Simulation summary

DFT (PBEsol) predicts that Ga1 Ge1 Sc1 Te4 (F222) (keeping the ScGeSbTe$_{4}$ lattice) has a theoretical band gap of 0.00 eV.

BLYP gives Au (Fm-3m) a density of states within about 0.2 eV of the Fermi level of 0.292 states/eV per atom, a mean Fermi velocity of 13.58 10⁵ m/s, a shear modulus (Hill average) of 23.04 GPa, a Young's modulus (Hill average) of 65.41 GPa, an elastic constant C11 of 149.9 GPa and an elastic constant C12 of 127.4 GPa. In experiments on it, the shear modulus is 27 GPa (fcc), the Young's modulus is 74.5 GPa (polycrystal, cast), the C11 is 186 GPa (single crystal, 298 K, adiabatic) and the C12 is 157 GPa (fcc, single crystal, 298 K).

MACE-MPA-0 (machine-learned potential) predicts that Ni10Zn3Si3 (Amm2) has a volume of 11.4 Å³ per atom.

DFT (PBEsol) gives B1 Ga2 N4 Sb1 (Cm) (at 5 GPa) a volume of 10.6 Å³ per atom.

PBE+U+D3 gives CsAgO (Cmcm) a hole mass (harmonic mean over directions) of 1.124 m_e, a shear modulus (Hill average) of 5.09 GPa, a Young's modulus (Hill average) of 14.13 GPa, a Poisson's ratio (Hill average) of 0.389 and a longitudinal speed of sound in a polycrystal of 2.459 km/s.

RPBE gives NbAl5 (P6322) a volume of 16.7 Å³ per atom.

DFT (PBEsol) gives Ba1 O5 Ti2 (C2) (under biaxial strain of -1.2% in the (100) plane) a mean electron effective mass of 0.94 electron masses.

DFT-LDA predicts that ordered Mg$_{0.5}$Zn$_{0.5}$O (P3m1) has a theoretical band gap of 1.65 eV. In the lab, Mg0.5Zn0.5O (alloy) shows a band gap of 4.5 eV (film).